Zr-In compound Zr2In (space group P63/mmc, #194); r2SCAN; volume: 22.4 Å³/atom
NbMo3B5 (niobium molybdenum boride) (space group I41/amd, #141); r2SCAN; shear modulus of elasticity: 214 GPa; Young's modulus of elasticity: 525 GPa
Zn9GeS10 (space group C2221, #20); r2SCAN; computed bandgap energy: 1.85 eV
MnInGaS4 (manganese indium gallium sulfide) (space group P3m1, #156); r2SCAN+U+rVV10; shear modulus of elasticity: 21 GPa; Young's modulus of elasticity: 57 GPa
Co2AlSi3 (cobalt aluminum silicide) (space group Pn-3m, #224); r2SCAN; net magnetic moment μ: 0.00 μB per atom
Cs-Ba-Au compound CsBaAu3 (space group Cmcm, #63); PBEsol; density: 9.25 g/cm3; energy above the convex hull of competing phases: 29 meV per atom; N(E_F): 0.29 per eV per atom
Ru6PdPt6Cu3Au5 (space group Cm, #8); r2SCAN; bulk elastic modulus: 220 GPa
RbCu2PaS4 (rubidium copper protactinium sulfide) (space group Ama2, #40), (010) face; r2SCAN; surface energy γ: 0.06 J m-2
Pa2SnO6 (protactinium tin oxide) (space group P-1, #2); r2SCAN; shear modulus of elasticity: 50 GPa; Young's modulus of elasticity: 131 GPa
Zn5In4As4Te5 (space group Imm2, #44), (100) face; r2SCAN+rVV10; surface energy γ: 0.57 J m-2
NaBiNiTeO6 (space group Pc, #7); HSE06; computed lowest direct bandgap: 3.98 eV; density: 7.17 g/cm3; energy above the convex hull of competing phases: 47 meV per atom
TiNb3Co4Ge4 (space group P-43m); r2SCAN; enthalpy of formation: -0.48 eV/atom